Formula, Symmetry, Method, Result, lab value
dhcp lanthanum, -, DFT-PBEsol, cell parameter a 3.658 Å; c-axis lattice parameter 11.718 Å, "a = 3.75 Å (hcp, 298 K)"
MoF5, C2/m, r²SCAN+rVV10, E_form -2.70 eV per atom, "formation enthalpy = -1387.4 kJ/mol (monoclinic, 298 K)"
cubic CaF2 (calcium fluoride), Fm-3m, HSE06+D3, compression modulus 89 GPa, "bulk modulus = 84.1 GPa (single crystal, 298 K, from single-crystal elastic constants)"
KEuPSe4, P21/m, r²SCAN+D3, E_form -1.17 eV per atom, -